Simulation summary

DFT-r2SCAN gives the (01-12) surface plane of MgSiF6 in R-3 an ionisation energy of 10.12 eV.
r2SCAN+rVV10 predicts that OsTe2 in Pnnm has a magnetic moment per atom of 0.00 μ_B/atom.
DFT-r2SCAN gives the (10-13) surface plane of BiHf2S in P6_3/mmc a surface formation energy of 0.85 J m-2.
DFT-r2SCAN gives BS in P2/m a formation energy from the elements of -0.43 eV per atom.
TASK predicts that IrInNa2S4 in P2/c has a calculated difference between the minimum direct gap and the fundamental gap with the TASK functional of 0.00 eV.
DFT-r2SCAN predicts that the (110) surface plane of Ca6CBi2 in P4/mmm has an ionisation energy of 2.21 eV.
r2SCAN+rVV10 predicts that Be3TeS2 in Cmc2_1 has a formation energy from the elements of -0.91 eV per atom.
DFT-r2SCAN gives MgLi2SiTe4 in I-4 a formation energy from the elements of -0.76 eV per atom.
DD-r2SCANH predicts that AlCo3O6 in Pc has a calculated bandgap energy of 3.10 eV.
DFT-r2SCAN gives AcTaO4 in Pnma a density of 9.17 g cm⁻³ and an energy of cohesion of 7.33 eV per atom.
DFT-r2SCAN gives rock-salt GaP a density of 4.99 g cm⁻³, an E_compound − E_competing phases of 496 meV per atom, an energy of cohesion of 3.14 eV per atom and a density of states at the Fermi level of 0.53 per eV per atom. Measurements on GaP (F-43m) find a cohesive energy of 165.8 kcal/mol. Measurements on GaP (cubic -43m, F-43m) find a density of 4130 kg/m³, or 4.13 g/cm³.
DFT-HSE06 predicts that Mo3Ta2Lu2Ca3O20 in C2/c has a magnetic moment per atom of 0.00 μ_B/atom.
DFT-r2SCAN gives the (101) surface plane of AuBaF in P4/nmm a surface formation energy of 0.38 J m-2.
Boltzmann equation in PET-MAD, on a structure that the potential relaxed and DFT didn't predicts that Al3NaCs2Te6 in C2/c (temperature: 300) has a relative coherence contribution to the lattice thermal conductivity at 300 K (BTE, machine-learned potential) of 33.59 %, a proportion of heat-carrying phonon scattering due to 4-phonon interactions at 300 K (Peierls-Boltzmann equation, machine-learning force field) of 10.1 %, a cutoff MFP giving half of the total lattice thermal conductivity at 300 K by the BTE with a machine-learned force field of 13.2 nm, a lattice thermal conductivity κ_a at 300 K (Boltzmann transport, ML potential) of 0.51 W/m-K, a κ_L along b at 300 K (BTE, MLIP) of 0.41 W/m-K and a MLIP-based BTE lattice thermal conductivity along c at 300 K of 0.29 W/m-K.
r2SCAN+rVV10 gives AgCsSiTe3 in Cmme a volume of 37.2 Å³/atom.
Boltzmann equation in PET-MAD, on a structure that the potential relaxed and DFT didn't gives MgAgAs-type PtTiGe (temperature: 300) a relative coherence contribution to the lattice thermal conductivity at 300 K (BTE, machine-learned potential) of 0.66 %, a proportion of heat-carrying phonon scattering due to 4-phonon interactions at 300 K (Peierls-Boltzmann equation, machine-learning force field) of 4.4 %, a cutoff MFP giving half of the total lattice thermal conductivity at 300 K by the BTE with a machine-learned force field of 226.3 nm, a lattice thermal conductivity κ_a at 300 K (Boltzmann transport, ML potential) of 25.35 W/m-K, a κ_L along b at 300 K (BTE, MLIP) of 25.35 W/m-K and a MLIP-based BTE lattice thermal conductivity along c at 300 K of 25.35 W/m-K.